First-principles data

Q: What does DFT (PBEsol) give for RbAuC2 (space group P4_2/mmc)?
A: The formation energy is 0.3 eV/atom.